DFT results

At the DFT-HSE06 level, clathrate-I Si shows a theoretical energy gap of 1.89 eV. Measurements on Si (diamond structure, Fd-3m) find a band gap of 1.11 eV.
At the DFT-HSE06 level, RbBa2NpS5 in Immm, no. 71 shows a theoretical energy gap of 1.44 eV.
According to r²SCAN+rVV10, TlHg2TcCl8 in P-1, no. 2 has a theoretical energy gap of 0.88 eV.
According to DFT-HSE06, PuBr4 in C2/c has a theoretical energy gap of 1.55 eV.
At the DFT-HSE06 level, Li6CoF8 in Fm-3m, no. 225 shows a theoretical energy gap of 5.03 eV.
According to DFT-HSE06, Na4PbGe2Se6 in C2 has a theoretical energy gap of 2.18 eV.
According to DFT-HSE06, LiAt·H2O in Pmma, no. 51 has a theoretical energy gap of 3.49 eV.
According to DFT-r2SCAN, YSc2Au2 in P4/mbm, no. 127 has a theoretical energy gap of 0.00 eV.
According to DFT-HSE06, Ca2LaTaO6 in R-3, no. 148 has a theoretical energy gap of 5.34 eV.
At the DFT-r2SCAN level, Ba4Zn3Ga5 in P-6m2, no. 187 shows a theoretical energy gap of 0.00 eV.
According to DFT-HSE06, SnSb2F8 in C2/m, no. 12 has a theoretical energy gap of 4.43 eV.
At the DFT-HSE06 level, C11H12ClFN2O2 in P-1, no. 2 shows a theoretical energy gap of 3.89 eV.
At the DFT-HSE06 level, Cs2AmO2Cl4 in C2/m, no. 12 shows a theoretical energy gap of 2.25 eV.
According to DFT-HSE06, BaP8 in P-1, no. 2 has a theoretical energy gap of 1.44 eV.
At the DFT-r2SCAN level, Y7Rh6Sn23 in P-3m1, no. 164 shows a theoretical energy gap of 0.00 eV.
At the DFT-r2SCAN level, SrReH9 in P63/mmc shows a theoretical energy gap of 4.15 eV.